When Cs4IrSO3 [Cm, no. 8] is calculated with DFT-HSE06 (remark: doubtful: it includes the strain energy of another functional's geometry), the excess enthalpy over a mechanical mixture of C2/m Cs4IrO4 and C2/m Cs4IrS4 is 17.15 meV/atom.